DFT results

PBEsol ΔSCF on r2SCAN+rVV10 geometries predicts that a Si atom (in C3H9Si; bonded to 3 C, and to O of the surface) of the adsorbed product of the step O-H* + SiMe3(NMe2) → O-SiMe3* + HNMe2 on hydroxyl-covered anatase TiO2(001) with a terminal OH density of 4.7 × 10¹⁴ cm⁻² (0.78 nm⁻² coverage) (remark: not checked against measurements; the real surface's full reconstruction is left out; the product may have lower forms) has a Si 2p3/2 CLS (reference: Si bonded to N and 3 C in SiMe3(NMe2) vapor) of 0.05 eV.
TASK gives near-interface V_O in a HfO2/SiO2/Si(001) heterostructure (interface 4 (bottom Si(001) face against a-SiO2), d = 2.6 Å into the SiO2, site bonded to 2 Si atoms) (remark: one site in one model; shallow levels aren't counted; includes a wider rearrangement of the stack) a charge state stable for all Fermi levels in the Si band gap of 0.00 e.
DFT (r2SCAN) predicts that F on O's site in HfZrO4 (P-1) (an ordered alloy, on the 2i site with 1 Hf + 2 Zr + 1 O neighbours at a mean 2.20 Å) has a net atomic charge of F from Bader analysis, defect charge state +1 of -0.80 e.
scalar-relativistic r2SCAN predicts that the H + Pt system (two neutral atoms in free space) (lowest-energy state found, classical scattering from the repulsive branch, H incident on Pt at rest, as a function of laboratory energy) (remark: not checked against measurements) has an elastic stopping cross section at 101 eV of 1.20 eV Å², an elastic stopping cross section at 302 eV of 1.83 eV Å², an elastic stopping cross section at 1005 eV of 2.39 eV Å² and an elastic stopping cross section at 3016 eV of 2.65 eV Å².
PBEsol ΔSCF on r2SCAN+rVV10 geometries predicts that a C atom (in C2H5S; bonded to 2 H, C and S) of reacted EtSH (split into C2H5S (on N and Si) and H (on Si)) on clean β-Si3N4(0001) slab (0.67 nm⁻² coverage) (remark: not checked against measurements; the surface is metastable, as it has a lower form; other products may be lower) has a core-level C 1s binding-energy shift (relative to C bonded to 2 H, C and S in gaseous EtSH) of -0.66 eV.
ωB97X-D3(BJ) gives gaseous Sn(O)Me (name: methyloxotin) a charge on the Sn atom from Hirshfeld population analysis (HPA) of 0.44 e, a charge on the O atom from Hirshfeld population analysis (HPA) of -0.33 e, a sum of Hirshfeld atomic charges over the CH3 ligand of -0.11 e, a spin population (Hirshfeld) of the tin atom of 0.08, a spin population (Hirshfeld) of the oxygen atom of 0.80 and an integrated Hirshfeld spin density on the methyl group of 0.12.
HSE06+rVV10 on r2SCAN+rVV10 geometries gives single Sn atom on freestanding pristine monolayer 1H-MoSe2 (remark: the same calculation in r2SCAN+rVV10 missed its lab check) a binding energy at the most stable site, relative to the free atom (positive = bound) of 1.11 eV and an ETS (through-sheet penetration, free atom = 0) of 2.59 eV.
LAK + Boltzmann transport with a constant relaxation time predicts that Al3Ni (Pnma) (r2SCAN structure, axes c < a < b) (remark: the same calculation in r2SCAN missed its lab check on Hall coefficients for a constant mean free path; a component's sign depends on the scattering that is assumed) has a normal Hall coefficient at 295 K (low field along a, negative for n-type conduction) of 4.12 ×10⁻¹⁰ m³/C, a low-field ordinary Hall constant at 295 K for a field applied along the b direction (positive if hole-like) of -2.74 ×10⁻¹⁰ m³/C, an ordinary weak-field Hall coefficient at 295 K with the field along the c axis (negative for electron-like carriers) of 0.514 ×10⁻¹⁰ m³/C and an orientationally averaged weak-field ordinary Hall coefficient at 295 K of 0.631 ×10⁻¹⁰ m³/C.
r2SCAN+rVV10 predicts that aminated monoclinic HfO2(001) (3.8 bridging NH2/nm², 3.8 bridging OH/nm²) after adsorption of 5.7 HCl/nm² (1.05 nm² supercell) (remark: a rebuilt layer, which a real surface needn't reach; from a provisional projection; the starting surface has a lower form) has a mean ICOHP of the intact back bonds to N, O before the modification (surface Hf bonded to 1 Cl of the added atoms) of -4.66 eV and a mean ICOHP of the intact back bonds to N, O after the modification (surface Hf bonded to 1 Cl of the added atoms) of -4.65 eV.
PBE0-D3(BJ)//ωB97X-D3(BJ) gives gas-phase MoBr2(CO) fragmenting into MoBr(CO) and atomic bromine (remark: not checked against measurements) a dissociation energy at 0 K of 2.99 eV.
DFT (r2SCAN) gives substitutional copper on the gallium site in monoclinic Ga2O3 (4i lattice site, nearest-neighbour shell of 6 O atoms, mean separation 2.00 Å) a nearest-neighbour Cu–O distance, charge state 0 of 1.94 Å, a copper displacement from the lattice site in the 0 charge state of 0.05 Å, a nearest-neighbour Cu–O distance, charge state -1 of 1.94 Å and a copper displacement from the lattice site in the -1 charge state of 0.02 Å.
transition-state theory on optB88-vdW//r2SCAN+rVV10 predicts that the reaction Mo(CO)6 → Mo(CO)5* + CO* at a full inhibitor layer of (dimethylamino)trimethylsilane (bound by SiMe3(NMe2) → SiC5H14N* + ½ H2; 2.0 per nm²), less one molecule per cell, on clean W(110) surface (1.48 nm² periodic slab, gas held at 10 Pa) (remark: not checked against measurements; an upper limit; other bonds change too; with estimated vibrations) has a log10 of the net rate per site in s⁻¹ at 150 °C, for this reaction in the absence of competing ones of 4.2, a log10 of the net rate per site in s⁻¹ at 250 °C, for this reaction in the absence of competing ones of 4.2 and a log10 of the net rate per site in s⁻¹ at 350 °C, for this reaction in the absence of competing ones of 4.1.
DFT (r2SCAN) gives Cl on C's site next to Si on C's site in 4H-SiC (P63mc) (4H polytype, charge +1, Cs symmetry, local vibrational mode: the highest of 3, in a phonon gap) (remark: the structure may be metastable in r2SCAN) a proportion of the vibrational mode's kinetic energy localised on the silicon of the defect of 0.46, a proportion of the vibrational mode's kinetic energy localised on one silicon atom 2.12 Å from the defect's silicon of 0.14, a fraction of the mode's kinetic energy on one Si atom 2.14 Å from the defect Si (larger fraction of 2 such atoms) of 0.11, a kinetic energy distribution (KED) fraction of the mode for Si at 2.14 Å from the defect Si (lower-share atom of 2) of 0.05, a proportion of the vibrational mode's kinetic energy localised on one silicon atom 2.16 Å from the defect's silicon of 0.04 and an angle between the c axis and the displacement of the defect Si atom of 65 deg.
optB88-vdW//rev-vdW-DF2 gives the surface reaction CH3N(C)CHC_ads → CH3NC_ads + CHC_ads at the Al/Co-terminated (110) surface of CoAl (remark: the same calculation in rev-vdW-DF2 missed its lab check; the program warned about an electronic state; a much lower path may exist) a forward barrier Ea,fwd, referenced to the adsorbed reactant of 1.40 eV.
ωB97M-V/SMD//B3LYP-D4 gives the reaction in which Br2 in water oxidizes the germanium–sulfur bond of the GeS2 model cluster GeH2(OH)-SGeH3 (stepwise oxidation mechanism, 3 additional explicit waters, etchant concentration 1 mol/L) (remark: this method missed its lab check; no saddle was found, so a constrained structure stands in for it; in ωB97M-V/SMD it lies below a neighboring minimum, so is no barrier from that side) a G_rel of the 1st TS (forming S–Br bond, 25 °C, zero at separated reactants) of 29.6 kJ mol⁻¹ and a Gibbs energy of the fourth transition state relative to the separated reactants (Br-Br breaks, 25 °C) of -21.5 kJ/mol.
scalar-relativistic r2SCAN predicts that the Br + Rh system (two neutral atoms in free space) (for the lowest state found, signed by the polarity of the rhodium end) has a dipole moment at a separation of 0.3 Å of -2.20 D, a dipole moment at a separation of 0.45 Å of -1.67 D, a dipole moment at a separation of 0.5 Å of -1.09 D, a dipole moment at a separation of 0.6 Å of -1.30 D, a dipole moment at a separation of 0.7 Å of -1.62 D and a dipole moment at a separation of 0.8 Å of -1.14 D.
r2SCAN+rVV10 predicts that an O dangling bond (backed by one Al) near the interface of amorphous Al2O3 on monolayer MoS2 (0.3 Å into the amorphous Al2O3 from interface 2, Fermi level at the VBM of monolayer MoS2, against H2 molecules) (remark: one site in one model; a nearby site is lower; a lower state of another sort isn't counted; not converged with the cell's size; not checked against measurements) has an E_f from the H-passivated site, q = -1 of 3.50 eV.
hybrid DFT (HSE06) gives substitutional iron on the tin site in tetragonal rutile SnO2 (charge -1, spin 5/2, about D2h symmetry, nucleus: Fe with 6 O at 2.04 to 2.05 Å, part of the defect and with the most spin) (remark: transition-metal guests' couplings missed their lab check; the orbital term is left out, and may be large) a principal value of A(⁵⁷Fe) closest to zero of -21.0 MHz, a ⁵⁷Fe hyperfine principal value of intermediate magnitude of -21.1 MHz, a ⁵⁷Fe hyperfine A-tensor principal value (largest in magnitude) of -21.2 MHz and a core contribution to A_iso(⁵⁷Fe) of -30.5 MHz.
DFT-PBEsol predicts that substitutional selenium on the nitrogen site in wurtzite GaN (defect charge of +1) has a selenium–gallium distance for the 3 closest gallium neighbors of 2.30 Å, a force constant k of the Se–Ga stretch (3 nearest Ga atoms) of 9.8 eV/Å², a Se–Ga distance (4th nearest Ga atom) of 2.33 Å and a Se–Ga stretching force constant for the 4th nearest Ga atom of 8.3 eV/Å².
LAK on r2SCAN geometries gives an O atom (bonded to 2 In, 1 Ga and 1 Zn; 3.42 Å from the defect) at an O vacancy (charge 0; the missing O was bonded to 3 In; nearest metals In at 1.6 Å, In at 2.0 Å, In at 2.2 Å, Ga at 3.0 Å and Zn at 3.2 Å) in amorphous In-Ga-Zn oxide (In:Ga:Zn = 4:2:3) (remark: such values missed their lab check; a learned potential made the glass) a ¹⁷O C_Q of 2.38 MHz.
DFT (r2SCAN) gives a Ga atom (bonded to 4 O; 3.52 Å from the defect) at an O vacancy holding one H (charge +1; as H on metal; the missing O was bonded to 3 Ga; nearest metals Ga at 1.7 Å, Ga at 1.8 Å, Ga at 2.2 Å, Ga at 3.5 Å and Ga at 3.5 Å) in amorphous Ga-Zn mixed oxide with a molar Ga-to-Zn ratio of 5:1 (remark: such values missed their lab check; a learned potential made the glass) a C_Q(⁷¹Ga) of -24.6 MHz and a quadrupolar asymmetry parameter ηQ of 0.52.
r2SCAN on r2SCAN+rVV10 geometries predicts that an O atom (in C5O5W; bonded to C; O-C 1.14 Å) of reacted W(CO)6 (split into C5O5W (on Si) and CO (on Si)) on bare Si(100), with buckled dimers (p(2×2)) (coverage 0.85 per nm²) (remark: other products may be lower) has a ground-state QTAIM charge of O of -1.13 e.
a collision-limit estimate on CCSD(T)//PBE0-D3(BJ) predicts that the gas-phase reaction HfPhCl3 → HfCl3 + Ph (remark: not checked against measurements) has a log10 of an upper bound on the high-pressure rate constant in s⁻¹ at 200 °C of -21.8, a log10 of an upper bound on the high-pressure rate constant in s⁻¹ at 300 °C of -14.8 and a log10 of an upper bound on the high-pressure rate constant in s⁻¹ at 400 °C of -9.8.
PBEsol on r2SCAN+rVV10 geometries gives a freestanding (001)-oriented ZrO2 thin film 6 cation layers thick, cut from the ferroelectric orthorhombic Pca2_1 phase (polar axis ∥ c, NH3 coverage of 2 per 27 Å² cell on each face, face signs from as-cut P) (remark: not checked against measurements; the film left that phase as it relaxed, and what it became depends on the search; sensitive to the arrangement of H) a vacuum level difference between the polar faces (positive minus negative) of -1.12 eV.
rev-vdW-DF2 predicts that the reaction Mo(HN(CH3)2)N* → MoN* + HN(CH3)2* on Mo/N-terminated β-Mo2N(001) (remark: this method missed its lab check; the program warned about an electronic state) has a forward barrier Ea,fwd, referenced to the adsorbed reactant of 1.14 eV.
DFT (r2SCAN) predicts that CoSi2 (Fm-3m, No. 225) (fluorite phase, compressive loading parallel to [110], uniaxial stress condition) (remark: past the first instability in r2SCAN) has a minimum Si–Si distance at maximum stress among atoms that are neighbors in the unstrained crystal of 2.48 Å, a longest Si–Si bond length at peak stress (bonds as defined in the unstrained crystal) of 3.42 Å, a minimum Co–Si distance at maximum stress among atoms that are neighbors in the unstrained crystal of 2.28 Å and a d_max(Co–Si) at peak stress over pairs that are neighbors at zero strain of 2.34 Å.
HSE06 on r2SCAN geometries predicts that a Zn atom (neighbours O at 1.96, 2.02, 2.07 and 2.29 Å; H at 1.72 Å; nearest metal Zn at 2.75 Å; 1.72 Å from the defect) at an O vacancy holding two H (charge +1; as two H on metals; the missing O was bonded to 4 Zn; nearest metals Zn at 1.8 Å, Zn at 1.9 Å, Zn at 2.3 Å, Zn at 2.4 Å and Zn at 3.1 Å) in amorphous In-Zn mixed oxide with a molar In-to-Zn ratio of 1:5 (remark: a learned potential made the glass; the structure isn't a minimum in HSE06; the isotropic part lacks core polarization; this form is never the stable one in HSE06) has an a_iso(⁶⁷Zn) of -56.7 MHz, a zinc-67 principal hyperfine parameter A of smallest magnitude of -44.6 MHz, a ⁶⁷Zn hyperfine principal value (intermediate in magnitude) of -53.1 MHz and a ⁶⁷Zn HFC tensor principal value of greatest magnitude of -72.5 MHz.
HSE06 on r2SCAN geometries predicts that an In atom (neighbours O at 2.12, 2.14, 2.17, 2.24 and 2.45 Å; nearest metal Ga at 3.09 Å; 2.21 Å from the defect) with the most spin in its sphere at an O vacancy (charge +1; the missing O was bonded to 2 In and 2 Ga; nearest metals Ga at 2.1 Å, In at 2.2 Å, In at 2.2 Å, Ga at 2.6 Å and Ga at 3.1 Å) in amorphous In-Ga oxide (In:Ga = 1:5) (remark: not checked against measurements; a learned potential made the glass; this method's Ga and In couplings were 30 to 70% too small in two measured radicals; the isotropic part lacks core polarization; this form is never the stable one in HSE06) has a ¹¹⁵In Fermi contact hyperfine coupling of 2086 MHz, a weakest principal hyperfine coupling to the indium-115 nucleus of 2043 MHz, a principal value of A(¹¹⁵In) with the second-largest magnitude of 2045 MHz and a principal value of A(¹¹⁵In) with the largest magnitude of 2170 MHz.
hybrid DFT (HSE06) gives V_O–N complex near the a-SiO2/a-InGaZnO4 interface (at a depth of 2.2 Å in amorphous InGaZnO4 from interface 1) (remark: one site in one model; not checked against measurements) a binding energy of N relative to a free N atom (positive if bound), charge state 0 before and after binding of 3.70 eV and a detachment energy of nitrogen as a free atom when the Fermi level lies at the conduction band edge of amorphous InGaZnO4 of 4.63 eV.
rev-vdW-DF2 gives P2* on Al-terminated RuAl(100) a net Bader charge of the adsorbate of -2.19 e, a work-function difference between the surface with and without the adsorbate, one adsorbate per 1.07 nm² of 0.81 eV and a harmonic ν_max of the adsorbate of 411 cm-1.
DFT-PBEsol gives a single copper adatom on the (110) surface of tantalum whose outermost layer is 25 at.% copper (remark: not checked against measurements; the added element's arrangement is assumed) an Ea for hopping along the fast-diffusion direction of 0.530 eV.
rev-vdW-DF2 gives SiF3_ads → SiF2_ads + F_ads on silicon-terminated tetragonal MoSi2(112) a F-Si bond length in the transition state (breaking bond) of 2.03 Å, a ν‡ (magnitude of the imaginary frequency, fixed slab) of 62 cm-1, a net Bader charge of the adsorbate at the transition state of -0.69 e and an E_ZPE(TS) − E_ZPE(IS) of -0.03 eV.